DFT results

a single Ru adatom on 4H-SiC(0001), with one H on each top Si atom, including any reaction with the surface by PBEsol (remark: the same calculation in r2SCAN+rVV10 missed its lab check; it reacts with the surface, and a lower structure may well be missing) => adatom binding energy E_b, free-atom reference (positive = bound) 5.08 eV
reaction C2H2* → 2 CH* on Al/Cu-terminated θ-CuAl2(101) by rev-vdW-DF2 (remark: the saddle has no imaginary mode on a rigid slab) => d_TS(C–C) of the breaking bond 2.29 Å, Q_ads^TS (Bader, net) -2.68 e, zero-point energy correction to the forward activation energy -0.11 eV
gallium on the silicon site near the interface of SiO₂ on polar-face GaN, interface 1 between GaN (Ga face, (0001)) and amorphous SiO₂, 3.5 Å into the SiO₂, 4 O nearest neighbours by HISS (remark: one site in one model; the same calculation in HSE06 missed its lab check) => defect transition level (0/-1) above E_V of GaN 0.90 eV
wurtzite aluminum nitride, Hf–H defect pair (Hf_{Al}–Hᵢ), charge +1, spin 1/2, about Cs symmetry, nucleus: Al with 4 N at 1.88 to 1.90 Å, 3.91 Å from the atom with the most spin, mean of 2 alike by DD-PBE0 on HSE06 geometries (remark: this charge is never the stable one) => N↑ − N↓ in the atom's Voronoi cell 0.013 electrons
reaction Co(acac)3* → Co(acac)2* + acac* on Co/Si-terminated CoSi(100) precovered with 5.1 Cl per nm², 1.56 nm² cell, acac: acetylacetonate by RPBE//rev-vdW-DF2 (remark: only an estimate, as no saddle converged) => saddle-point energy with respect to the gaseous reactant 4.56 eV
a-Si₃N₄ (4.3 F nm⁻², 4.3 NH nm⁻²), etch step (*N)3SiF + H(g) → (*N)2SiHF + *N• (H• breaking the Si-N back bond, from the Si side), pre-reaction Si–F 1.58 Å, Si–N 1.73/1.77/1.80 Å at the reacting Si, 1.80 Å bond cleaved, 1.16 nm² in-plane cell by r²SCAN+rVV10 (remark: one patch of a glass that a learned potential made; one site of one small amorphous model; the surface is metastable, as it has a lower form) => vacuum-referenced highest occupied eigenvalue of the slab prior to the step -6.24 eV, slab LUMO energy vs. vacuum before the reaction step -2.20 eV, Δμ_z per cell (TS − initial surface, z pointing out of the surface) -0.03 e Å, Hirshfeld charge on the reacting N atom at the transition state -0.28 e
nickel monosilicide (Pnma, no. 62), added Cu atom, kick-out configuration on an Ni site by r2SCAN => QTAIM atomic charge q(Cu) -0.07 e, Cu magnetic moment 0 Bohr magnetons, relaxation volume ΔV_rel 15.6 Å3, minimum Cu-Si distance 2.33 Å, minimum Cu-Ni distance 2.46 Å
clean RuAl(110), surface Al atom (bonded to 6 Ru and 2 Al, and to C and Pt of the adsorbate; 0.2 Å above the adsorbate-free surface's top heavy atom) beside intact adsorbed Pt(MeCp)Me3, surface coverage 1.00 nm⁻² by RPBE ΔSCF on r²SCAN+rVV10 geometries (remark: its lab check passed, but had no case like this; partly dissociated, with a bond stretched by over 18%; its calibration, in a metal, may not carry over; at best metastable, as a reacted form is lower) => Al 2p3/2 binding energy (referenced to the Fermi level, calibrated to one measured line) 72.54 eV
3C-SiC (F-43m) with Mn on 3.12% of the C sites (1.5×10²¹ cm⁻³), periodic array of neutral dopants, at the undoped r2SCAN lattice, site symmetry m by r2SCAN (remark: not checked against measurements; another form is close in energy, and other methods may prefer it) => mean bond distance between the manganese atom and its first neighbours 2.268 Å, length of the shortest bond to manganese 2.094 Å, longest first-neighbour distance around the manganese atom 2.776 Å, off-site displacement of the manganese atom 1.15 Å, magnetic moment per dopant atom 1 Bohr magnetons, mean NN distance d_NN of the replaced atom (undoped host) 1.887 Å
Si₃H₈* → SiH₃SiHSiH₃* + H* on Si-terminated IrSi(011) (b < a < c) with 7.6 Si nm⁻² preadsorbed, surface cell area 1.57 nm² by harmonic transition-state theory on RPBE//rev-vdW-DF2 => common logarithm of the rate constant of the back reaction in s⁻¹ per site, at 300 °C and unit coverages 2.2, common logarithm of the reaction probability per molecule striking the surface from the gas at 300 °C -9.9
pristine (111) facet of Ag, ordered monolayer of the phosphonic acid C11H26NO3P (R-PO(OH)2 → RPO3H* + ½ H2, R = 11-aminoundecyl), surface density 4.63 molecules per nm², 1 in each cell by BEEF-vdW on rev-vdW-DF2 geometries (remark: not checked against measurements) => average reaction energy per adsorbate (uncoated surface and gas as reference, negative = favourable) -1.30 eV, work function Φ of the uncoated substrate 4.65 eV
amorphous indium gallium zinc oxide with an atomic ratio of In:Ga:Zn = 2:1:3, Zn atom (bonded to 4 O; 3.48 Å from the defect) at an O vacancy (charge +2; the missing O was bonded to 3 In and 1 Zn; nearest metals In at 2.3 Å, In at 2.3 Å, In at 2.4 Å, Zn at 2.8 Å and Zn at 3.3 Å) by r2SCAN (remark: such values missed their lab check; a learned potential made the glass) => nuclear quadrupole coupling constant C_Q of ⁶⁷Zn 11.1 MHz, electric field gradient asymmetry parameter 0.86
3C-gallium phosphide, P antisite on the Ga site (PGa), charge +1, spin 1/2, about C3v symmetry, nucleus: P with 4 P at 2.25 to 2.57 Å, part of the defect, 2.57 Å from the atom with the most spin by r²SCAN on HSE06 geometries => N↑ − N↓ in the atom's Voronoi cell 0.176 electrons
t-hafnium oxide, Co interstitial (Coᵢ) by r2SCAN (remark: this charge state isn't settled) => nearest-neighbour Co–O distance, charge state -3 1.93 Å
reaction [InI(H₂O)₅]²⁺(aq) + I⁻(aq) ⇌ [InI₂(H₂O)₄]⁺(aq) + H₂O by ωB97M-V/SMD//B3LYP-D4 with 12 explicit outer waters (remark: this method missed its lab check; the method's mean absolute error on like measurements is 2.5 log units) => log₁₀ K_bind (25 °C) -0.6, standard Gibbs free energy change for the reaction at 25 °C 3.7 kJ mol⁻¹
initially clean Au(111) after adsorption of 1.1 O atoms per nm², 0.87 nm² surface cell by r²SCAN+rVV10 (remark: from a provisional projection) => initial mean ICOHP of intact Au–Au backbonds, surface Au later bonded to 1 added O -0.68 eV, average back-bond ICOHP to Au after surface modification (unbroken bonds, surface Au with 1 added O) -0.58 eV
BP (F-43m) with 6.25% of the B atoms replaced by C (2.7×10²¹ cm⁻³), r2SCAN cell size and shape kept as before doping, periodically spaced neutral dopants, local point group -43m by r2SCAN (remark: not checked against measurements) => mean bond distance between the carbon atom and its first neighbours 1.940 Å, off-site displacement of the carbon atom 0.00 Å, mean NN distance d_NN of the replaced atom (undoped host) 1.964 Å
amorphous indium gallium zinc oxide with an atomic ratio of In:Ga:Zn = 4:1:1, O atom (neighbours Ga at 1.88 Å (which has 4 O), Zn at 1.98 Å (4 O), In at 2.12 Å (6 O)), defect-free, melt-quenched sample 7, broadened by 1 eV, energy scale aligned to the experimental peak of ZnO by r²SCAN with a full core hole (remark: such values missed their lab check; a learned potential made the glass) => O K-edge absorption onset at a cross section of 0.25 Mb 532.00 eV, absorption-weighted mean photon energy ⟨E⟩ at the O K edge from 528 to 548 eV 538.44 eV, position of the 1st of 3 absorption peaks at the O K edge 533.7 eV, photon energy of O K-edge absorption peak 2 of 3 536.5 eV, position of the 3rd of 3 oxygen K-edge X-ray absorption peaks 546.9 eV
a free-standing (10-10) film of 5 cation layers cut from hexagonal (P-3m1) La2O3, indexed on a 3.9 × 3.9 × 6.1 Å cell, bare by r²SCAN+rVV10 (remark: not checked against measurements; the k-mesh can miss a band edge) => electron affinity from the bulk band edge for the surface with the higher vacuum level 1.44 eV, E_vac − E_CBM(bulk) at the face with the lower vacuum level 1.41 eV
Rh(acac)3(ad) → Rh(acac)2(ad) + acac(ad) at the rhodium (100) surface, acac: acetylacetonate by RPBE//rev-vdW-DF2 (remark: DFT didn't follow the whole path; the reactant is unbound in this method, so this means little) => transition-state energy relative to the adsorbed reactant 0.81 eV
hafnium disilicide (Cmcm, no. 63), freestanding NW (wire axis ∥ [100], D = 0.92 nm), 15-atom Hf₅Si₁₀ repeat unit, axial transport at 300 K by RPBE on rescaled r²SCAN geometries (remark: not checked against measurements; partly reconstructed from the ideal cut; its moments gain little, and may vanish with more k-points) => ballistic conductance at E − E_F = -0.2 eV 3.93 G₀, ballistic conductance at E − E_F = -0.1 eV 2.33 G₀, ballistic conductance at E − E_F = +0.1 eV 2.94 G₀, ballistic conductance at E − E_F = +0.2 eV 3.31 G₀
hydroxylated α-Al2O3(1-102), with 4.1 terminal OH and 4.1 bridging OH per nm², band of the bend of OH bonded to three Al (the lower in wavenumber of 2 such; 3 modes per cell) at the reacting site before the step O-H* + SiMe3(NMe2) → O-SiMe3* + HNMe2, 1.2 nm² cell by PBEsol (remark: not checked against measurements; rough, from few k-points) => infrared intensity per cell, sum of the two in-plane polarizations 250 km/mol
(100)-oriented Si₀.₅Ge₀.₅ with a bare surface (tilted dimers, p(2×2) superstructure), C atom (in C8H13Pt; bonded to 3 C) of reacted Pt(MeCp)Me3 (split into C8H13Pt (on Ge and Si) and CH3 (on Si)), surface coverage 0.82 nm⁻² by HSE06 ΔSCF on r²SCAN+rVV10 geometries (remark: its lab check passed, but had no case like this; one random arrangement of the alloy; other products may be lower; less sure, as electrons probably drifted into a level that the hole pulls down) => binding energy E_b of the carbon 1s level with respect to the vacuum level of the surface without adsorbates (calibrated to one measured line) 289.80 eV
amorphous Mo72Si18N10, melt-quenched by PBEsol (remark: a learned potential made the glass) => typical distance from N to the nearest atom of the same element 3.37 Å, typical nearest-neighbour distance from N to Si 3.18 Å, typical nearest-neighbour distance from N to Mo 2.03 Å, typical distance from Si to the nearest atom of the same element 2.84 Å, typical nearest-neighbour distance from Si to Mo 2.46 Å, typical distance from Mo to the nearest atom of the same element 2.60 Å